DFT results

Compound; Case; Method; new Ti-Ge bond length in the product [Å]; new N-Ge bond length in the product [Å]
bare Ge(100) surface with buckled (asymmetric) dimers ordered p(2×2); reaction Ti(NMe2)4 → Ti(NMe2)3* + NMe2* (dissociative adsorption), 1.28 nm² cell; r2SCAN+rVV10; 2.66; 1.88